Calculated properties

- amorphous WO3 with 4.1 OH per nm² (a model of tungsten's native oxide) versus methylated amorphous SiO2 (a model of SiOCH), with 2.8 Si-CH3 and 1.4 OH per nm², initial uptake of bis(ethylcyclopentadienyl)ruthenium after the inhibitor trimethoxy(propyl)silane (100 Pa; a layer with a one-molecule gap in each cell wherever it stays), precursor partial pressure 10 Pa: transition-state theory on rev-vdW-DF2//r2SCAN+rVV10 (no better than guessing on published processes) (remark: this method missed its lab check on sticking probabilities; first steps on ideal surfaces, not a film's selectivity; one patch of a glass that a learned potential made; the limits are for a further step that takes 1 s or no time; the slab may have a lower form; this approach missed its lab check on selectivity; uptake on SiOCH may be too high; uptake on oxidised W is rough) lower end of the estimated range of log10 of the oxidised W versus SiOCH uptake-rate ratio at 150 °C 7.7, upper limit of log10 of the uptake rate on oxidized W over that on SiOCH at 150 °C 10.6